Computed values

Task: estimate the r2SCAN result for an In atom (bonded to 5 O; to 6 O without the defect; 2.60 Å from the defect) at interstitial H (charge -1; as H on metal; nearest metals Ga at 1.6 Å, In at 2.1 Å, In at 2.6 Å, In at 3.2 Å and In at 3.5 Å) in amorphous In-Ga oxide (In:Ga = 2:1) (remark: such values missed their lab check, which had only other elements; a learned potential made the glass; usually not the lowest form at this charge; the sign means little, as η is near 1).
Answer: C_Q (e²qQ/h) of ¹¹⁵In -315 MHz and EFG asymmetry parameter η 0.97

Task: estimate the r2SCAN result for an In atom (bonded to 6 O at 2.08 to 2.41 Å) in amorphous In-Zn oxide (In:Zn = 5:1) (defect-free, quenched sample 4) (remark: such values missed their lab check, which had only other elements; a learned potential made the glass; the sign means little, as η is near 1).
Answer: C_Q (e²qQ/h) of ¹¹⁵In 217 MHz and EFG asymmetry parameter η 0.93

Q: What does r2SCAN give for an In atom (bonded to 6 O; 3.47 Å from the defect) at interstitial H (charge -1; as H on metal; nearest metals Ga at 1.6 Å, In at 2.0 Å, Zn at 3.0 Å, Ga at 3.1 Å and In at 3.5 Å) in amorphous In-Ga-Zn oxide (In:Ga:Zn = 2:3:1) (remark: such values missed their lab check, which had only other elements; a learned potential made the glass; usually not the lowest form at this charge; includes a lasting rearrangement of the glass)?
A: The C_Q (e²qQ/h) of ¹¹⁵In is 173 MHz and the EFG asymmetry parameter η is 0.85.

Task: estimate the HSE06 on r²SCAN geometries result for an In atom (bonded to 5 O; 2.58 Å from the defect) at interstitial H (charge -1; as a hydroxyl; nearest metals Zn at 2.3 Å, In at 2.6 Å, Ga at 2.8 Å, In at 2.9 Å and Zn at 3.0 Å) in amorphous In-Ga-Zn-O (In:Ga:Zn = 5:1:3) (remark: such values missed their lab check, which had only other elements; a learned potential made the glass; it may ionize in a larger cell; metals trap two of the electrons, and in HSE06 such forms are almost never as stable as charge +1).
Answer: C_Q (e²qQ/h) of ¹¹⁵In -202 MHz

Q: What does r2SCAN give for an In atom (bonded to 7 O; to 6 O without the defect; 2.62 Å from the defect) at interstitial H (charge -1; as a hydroxyl; nearest metals Ga at 2.4 Å, In at 2.6 Å, Ga at 2.7 Å, Ga at 2.8 Å and Ga at 3.1 Å) in amorphous oxide of In and Ga in the atomic ratio 1:2 (remark: such values missed their lab check, which had only other elements; a learned potential made the glass; metals trap two of the electrons, and in HSE06 such forms are almost never as stable as charge +1; includes a lasting rearrangement of the glass)?
A: The C_Q (e²qQ/h) of ¹¹⁵In is -119 MHz and the EFG asymmetry parameter η is 0.65.

Task: estimate the r2SCAN result for an In atom (bonded to 5 O; to 6 O without the defect; 2.57 Å from the defect) at an O vacancy holding one H (charge -1; as H on metal; the missing O was bonded to 2 In and 2 Ga; nearest metals Ga at 1.8 Å, In at 2.3 Å, In at 2.6 Å, Ga at 3.4 Å and Ga at 3.5 Å) in amorphous oxide of In and Ga in the atomic ratio 3:1 (remark: such values missed their lab check, which had only other elements; a learned potential made the glass; the structure isn't a minimum in HSE06; it may ionize in a larger cell; metals trap two of the electrons, and in HSE06 such forms are almost never as stable as charge +1; includes a lasting rearrangement of the glass; the sign means little, as η is near 1).
Answer: C_Q (e²qQ/h) of ¹¹⁵In 213 MHz and EFG asymmetry parameter η 0.97

Q: What does LAK on r²SCAN geometries give for an In atom (bonded to 5 O; 3.43 Å from the defect) at interstitial H (charge +1; as a hydroxyl; nearest metals Zn at 2.5 Å, Zn at 2.5 Å, In at 2.7 Å, In at 3.0 Å and In at 3.0 Å) in amorphous oxide of In and Zn in the atomic ratio 1:1 (remark: such values missed their lab check, which had only other elements; a learned potential made the glass)?
A: The C_Q (e²qQ/h) of ¹¹⁵In is -126 MHz.

Task: estimate the LAK on r²SCAN geometries result for an In atom (bonded to 5 O; 3.41 Å from the defect) at two interstitial H from a split H2 (charge 0; as one H on metal and a hydroxyl; the metals nearest to either H are Zn at 1.6 Å, Zn at 1.7 Å, Zn at 2.5 Å, Zn at 2.5 Å and In at 2.7 Å) in amorphous oxide of In and Zn in the atomic ratio 1:3 (remark: such values missed their lab check, which had only other elements; a learned potential made the glass; includes a lasting rearrangement of the glass).
Answer: C_Q (e²qQ/h) of ¹¹⁵In 223 MHz

Q: What does HSE06 on r²SCAN geometries give for an In atom (bonded to 6 O; 3.39 Å from the defect) at an O vacancy (charge +2; the missing O was bonded to 1 In and 2 Ga; nearest metals In at 2.3 Å, Ga at 2.3 Å, Ga at 2.4 Å, In at 2.9 Å and In at 3.4 Å) in amorphous In-Ga-Zn-O (In:Ga:Zn = 3:2:1) (remark: such values missed their lab check, which had only other elements; a learned potential made the glass; includes a lasting rearrangement of the glass)?
A: The C_Q (e²qQ/h) of ¹¹⁵In is -86 MHz.

Task: estimate the r2SCAN result for an In atom (with a share of the trapped electrons; neighbours O at 2.06, 2.18 and 2.19 Å; nearest metal In at 2.74 Å; 4.54 Å from the defect) at interstitial H (charge -1; as a hydroxyl; nearest metals Zn at 2.4 Å, Zn at 2.5 Å, Ga at 2.5 Å, In at 2.8 Å and Ga at 3.0 Å) in amorphous In-Ga-Zn-O (In:Ga:Zn = 2:1:3) (remark: such values missed their lab check, which had only other elements; a learned potential made the glass; metals trap two of the electrons, and in HSE06 such forms are almost never as stable as charge +1; includes a lasting rearrangement of the glass).
Answer: C_Q (e²qQ/h) of ¹¹⁵In -333 MHz and EFG asymmetry parameter η 0.88

Q: What does HSE06 on r²SCAN geometries give for an In atom (bonded to 6 O; 3.70 Å from the defect) at an O vacancy with one H 2.9 Å away (charge -1; as H on metal; the missing O was bonded to 2 Ga and 1 Zn; the metals nearest to the vacant site are In at 2.1 Å, In at 2.1 Å, Zn at 2.2 Å, Zn at 3.3 Å and Ga at 3.4 Å) in amorphous In-Ga-Zn-O (In:Ga:Zn = 2:1:2) (remark: such values missed their lab check, which had only other elements; a learned potential made the glass; it may ionize in a larger cell; metals trap two of the electrons, and in HSE06 such forms are almost never as stable as charge +1; includes a lasting rearrangement of the glass)?
A: The C_Q (e²qQ/h) of ¹¹⁵In is -198 MHz.

Task: estimate the HSE06 on r²SCAN geometries result for an In atom (bonded to 5 O and 1 H; to 5 O without the defect; 2.04 Å from the defect) at an O vacancy holding one H (charge -1; as H on metal; the missing O was bonded to 4 In; nearest metals In at 1.7 Å, In at 2.4 Å, In at 2.5 Å, In at 2.5 Å and Zn at 2.8 Å) in amorphous In-Zn oxide (In:Zn = 2:1) (remark: such values missed their lab check, which had only other elements; a learned potential made the glass; it may ionize in a larger cell; metals trap two of the electrons, and in HSE06 such forms are almost never as stable as charge +1; includes a lasting rearrangement of the glass).
Answer: C_Q (e²qQ/h) of ¹¹⁵In 322 MHz

Task: estimate the r2SCAN result for an In atom (bonded to 6 O; 2.72 Å from the defect) at interstitial H (charge +1; as a hydroxyl; nearest metals Zn at 2.4 Å, In at 2.5 Å, In at 2.6 Å, In at 2.7 Å and In at 3.0 Å) in amorphous In-Ga-Zn oxide (In:Ga:Zn = 5:1:6) (remark: such values missed their lab check, which had only other elements; a learned potential made the glass; the structure isn't a minimum in HSE06; the sign means little, as η is near 1).
Answer: C_Q (e²qQ/h) of ¹¹⁵In -58 MHz and EFG asymmetry parameter η 0.92

Q: What does HSE06 on r²SCAN geometries give for an In atom (bonded to 6 O; 3.87 Å from the defect) at an O vacancy with one H 3.6 Å away (charge -1; as H on metal; the missing O was bonded to 3 In and 1 Zn; the metals nearest to the vacant site are In at 1.7 Å, In at 2.0 Å, In at 2.3 Å, In at 3.5 Å and In at 3.9 Å) in amorphous In-Ga-Zn-O (In:Ga:Zn = 10:1:1) (remark: such values missed their lab check, which had only other elements; a learned potential made the glass; it may ionize in a larger cell; metals trap two of the electrons, and in HSE06 such forms are almost never as stable as charge +1)?
A: The C_Q (e²qQ/h) of ¹¹⁵In is -245 MHz.

Task: estimate the r2SCAN result for an In atom (bonded to 6 O; 3.52 Å from the defect) at an O vacancy holding one H (charge +1; as H on metal; the missing O was bonded to 3 In and 1 Ga; nearest metals In at 2.0 Å, In at 2.1 Å, Ga at 2.4 Å, In at 2.6 Å and In at 3.8 Å) in amorphous oxide of In and Ga in the atomic ratio 1:1 (remark: such values missed their lab check, which had only other elements; a learned potential made the glass).
Answer: C_Q (e²qQ/h) of ¹¹⁵In -78 MHz and EFG asymmetry parameter η 0.49

Task: estimate the LAK on r²SCAN geometries result for an In atom (bonded to 6 O; 2.83 Å from the defect) at interstitial H (charge +1; as a hydroxyl; nearest metals In at 2.5 Å, In at 2.6 Å, In at 2.7 Å, In at 2.8 Å and In at 2.9 Å) in In2O3 in the amorphous state (remark: such values missed their lab check, which had only other elements; a learned potential made the glass).
Answer: C_Q (e²qQ/h) of ¹¹⁵In 136 MHz

Q: What does LAK on r²SCAN geometries give for an In atom (with a share of the trapped electrons; neighbours O at 2.10, 2.16 and 2.24 Å; nearest metal Ga at 2.64 Å; 1.35 Å from the defect) at an O vacancy (charge 0; the missing O was bonded to 1 In and 2 Ga; nearest metals In at 1.4 Å, Ga at 1.5 Å, Ga at 2.5 Å, In at 3.4 Å and Ga at 3.6 Å) in amorphous In-Ga oxide (In:Ga = 1:5) (remark: such values missed their lab check, which had only other elements; a learned potential made the glass)?
A: The C_Q (e²qQ/h) of ¹¹⁵In is 316 MHz and the EFG asymmetry parameter η is 0.85.

Task: estimate the r2SCAN result for an In atom (with a share of the trapped electrons; neighbours O at 2.17, 2.22, 2.26, 2.29 and 2.34 Å; nearest metal In at 2.86 Å; 1.82 Å from the defect) at an O vacancy with one H 2.8 Å away (charge -1; as H on metal; the missing O was bonded to 3 In; the metals nearest to the vacant site are In at 1.6 Å, In at 1.8 Å, In at 2.3 Å, In at 3.2 Å and Ga at 3.6 Å) in amorphous In-Ga-Zn-O (In:Ga:Zn = 3:1:1) (remark: such values missed their lab check, which had only other elements; a learned potential made the glass; it may ionize in a larger cell; metals trap two of the electrons, and in HSE06 such forms are almost never as stable as charge +1).
Answer: C_Q (e²qQ/h) of ¹¹⁵In 181 MHz and EFG asymmetry parameter η 0.54

Task: estimate the HSE06 on r²SCAN geometries result for an In atom (bonded to 4 O and 1 H; to 4 O without the defect; 2.10 Å from the defect) at an O vacancy holding two H (charge 0; as two H on metals; the missing O was bonded to 1 In, 1 Ga and 2 Zn; nearest metals Ga at 1.8 Å, Zn at 2.1 Å, In at 2.4 Å, Zn at 2.6 Å and Ga at 3.3 Å) in amorphous In-Ga-Zn oxide (In:Ga:Zn = 1:1:4) (remark: such values missed their lab check, which had only other elements; a learned potential made the glass).
Answer: C_Q (e²qQ/h) of ¹¹⁵In -148 MHz

Q: What does LAK on r²SCAN geometries give for an In atom (bonded to 5 O; 2.50 Å from the defect) at an O vacancy (charge +2; the missing O was bonded to 3 In; nearest metals In at 2.5 Å, In at 2.6 Å, In at 3.0 Å, Zn at 3.2 Å and Zn at 3.4 Å) in amorphous In-Ga-Zn-O (In:Ga:Zn = 3:1:2) (remark: such values missed their lab check, which had only other elements; a learned potential made the glass)?
A: The C_Q (e²qQ/h) of ¹¹⁵In is 393 MHz.